Computed values

When Nb2Cr3Ru (space group R-3m) is calculated with DFT-HSE06, the density of states within about 0.2 eV of the Fermi level is 0.729 states/eV per atom.